{"compound": "LiNbF6", "space_group": "R-3", "method": "vdW-DF-cx", "remark": "doubtful: it relaxed to a cell whose proportions differ from the given one's by over 8%", "heat of formation [eV per atom]": -3.28}
{"compound": "In8Ge3", "space_group": "C2/m", "method": "PET-OMAD-S (machine-learned potential)", "remark": "doubtful: it relaxed to a cell whose proportions differ from the given one's by over 8%", "heat of formation [eV per atom]": 0.10}
{"compound": "FSeSm", "space_group": "R-3m", "method": "DFT-PBEsol", "heat of formation [eV per atom]": -2.49}
{"compound": "BaPbZn2O2S2", "space_group": "P3m1", "method": "vdW-DF-cx", "heat of formation [eV per atom]": -1.52}
{"compound": "CdHgSe4Zn2", "space_group": "I-42m", "method": "PET-OMAD-S (machine-learned potential)", "heat of formation [eV per atom]": -0.51}
{"compound": "Co3Ru2Si5", "space_group": "C2/m", "method": "MACE-MPA-0 (machine-learned potential)", "heat of formation [eV per atom]": -0.48}
{"compound": "Ba2InSn", "space_group": "Cm", "method": "DFT (LDA)", "remark": "doubtful: it includes the strain energy of another functional's geometry", "heat of formation [eV per atom]": -0.45}
{"compound": "CoNi6PtSi8", "space_group": "Pm", "method": "DFT-r2SCAN", "heat of formation [eV per atom]": -0.50}
{"compound": "Cd2SSn2Te3", "space_group": "P4/mmm", "method": "WC", "heat of formation [eV per atom]": -0.32}
{"compound": "FeIn2", "space_group": "Fddd", "method": "DFT-r2SCAN", "remark": "not the ground state; doubtful: it includes the strain energy of another functional's geometry", "heat of formation [eV per atom]": 0.36}
{"compound": "Y2Ag5Si2", "space_group": "P4/mmm", "method": "vdW-DF3-opt1", "heat of formation [eV per atom]": -0.26}
{"compound": "AgBiOSe", "space_group": "P4/nmm", "method": "r2SCAN+rVV10", "remark": "doubtful: it includes the strain energy of another functional's geometry", "heat of formation [eV per atom]": -0.76}